Calculated properties

When NiSeO4 (Cmcm, orthorhombic) is calculated with r²SCAN+U, the degree of elongation of the equilibrium particle shape is 1.05, the flatness of the equilibrium crystal habit is 1.35, the largest {hkl} Wulff area fraction is 42 %, the average surface energy γ_avg of the Wulff particle is 0.65 J m⁻², the formation energy of a 5-nanometer particle is -0.923 eV/atom and the particle sphericity from the Wulff construction is 0.91.
When 2H-BaNiO3 is calculated with r²SCAN+U+rVV10, the calculated density is 6.23 g/cm^3 and the formation energy ΔEcp relative to the most competing phases is -72 meV atom⁻¹.
When Zr23TaN12 (Pmm2, orthorhombic) is calculated with r2SCAN meta-GGA, the calculated band gap is 0.00 eV.
When Sc3MgN (Pm-3m, cubic) is calculated with r2SCAN meta-GGA, the calculated density is 3.13 g/cm^3, the formation energy ΔEcp relative to the most competing phases is -4 meV atom⁻¹, the cohesion energy is 4.62 eV/atom and the total DOS at the Fermi energy is 0.77 per eV per atom.
When the (211) surface of TiMo7 (P4/mmm) is calculated with r2SCAN meta-GGA, the work function φ is 3.77 eV.
We ran spin-polarised G0W0 from r²SCAN on YMoO3 (Pnma, orthorhombic) (start: r²SCAN) and found that its E(lowest empty d) − E_CBM (G0W0, r2SCAN starting point) is 0.00 eV.
In experiments on LaFeO3 (orthorhombic perovskite, Pbnm setting, Pnma), the density is 6.656 g/cm³ (X-ray density). We ran HSE06 hybrid DFT on rhombohedral LaFeO3 (R-3c) and found that its calculated Eg^dir is 3.73 eV, its calculated density is 6.69 g/cm^3 and its formation energy ΔEcp relative to the most competing phases is 8 meV atom⁻¹.
When a neutral Te monovacancy in Nd5BiTe4 (Immm, orthorhombic) (Te-rich chemical potentials) is calculated with r²SCAN+rVV10, the formation enthalpy is 4.12 eV.
We ran r²SCAN+D4 on Y3C(0001) surface (P-3m1, trigonal) and found that its surface formation energy is 0.95 J m⁻².
We ran r2SCAN meta-GGA on the (010) surface of NbV3C2 (Imma) and found that its surface formation energy is 2.74 J m⁻².
We ran r²SCAN+rVV10 on Hg8Cd3RuTe12(101) surface (P1, triclinic) and found that its surface formation energy is 0.34 J m⁻².
When MgCd7O8(0001) surface (P3m1, trigonal) is calculated with r2SCAN meta-GGA (remark: may be polar), the surface formation energy is 1.15 J m⁻².
When a dilute Cd solute in MgSi (P21/m) is calculated with r2SCAN meta-GGA, the ΔH_sol(Cd on Mg site) is 0.50 eV, the E_sol(Cd_Mg) at the solubility limit is 0.50 eV and the change in supercell volume on replacing one magnesium atom with cadmium is 2.2 Å3.
When the (121) surface of Dy2Ni3Si5 (Ibam) (no spin) is calculated with r2SCAN meta-GGA, the surface formation energy is 1.65 J m⁻².
When Cu2TcCl6 (R-3, rhombohedral) (scheme: MBD-FI, parts: layers) is calculated with HSE06+TS (on r²SCAN+rVV10's structures), the E_exf (HSE06+TS) is 20.9 meV Å⁻².
When BiCu3Se4 (I-42m, tetragonal) is calculated with HSE06 hybrid DFT, the volume per atom is 23.6 Å³/atom.